DFT results

Formula & System & Functional & Remark & Result \\
\hline
Mo(110) with 8.0 F per nm² on its terrace & etch step *MoOF2 + *F → MoOF3(g) (the Mo is an adatom, and takes F from the terrace), 1.12 nm² cell & r²SCAN+rVV10 & not checked against measurements; the open-shell product is less sure & ΔE to the separated products 4.17 eV \\
CH$_{3}$CH$_{2}$OH* + Cl* → CH$_{3}$CH$_{2}$O* + HCl* on Ru(0001) & - & optB88-vdW//rev-vdW-DF2 & not checked against measurements & reaction energy with each species adsorbed separately 1.22 eV \\